ordered WSi0.75Ge1.25 (Imm2) was studied in r²SCAN+SOC, where its electronic density of states near the Fermi level (within about 0.4 eV) equals 0.175 states/eV per atom and its energy of mixing ΔE_mix (reference states: WSi2 and WGe2, both in space group I4/mmm) equals 25.73 meV/atom.
Within HSE, manganese hexafluorozirconate (MnZrF6) (Fm-3m) (at the lattice parameters of MnTiF6) is found to have a maximum atom-resolved spin moment of 4.374 μ_B.
Within r²SCAN, Ta5NbCN2 (P3m1) (remark: doubtful) is found to have an electronic density of states near the Fermi level (within about 0.2 eV) of 0.371 states/eV per atom.
TaW5 (P-1) was studied in SevenNet-0 (machine-learned potential), where its average volume per atom equals 16.4 Å³ per atom.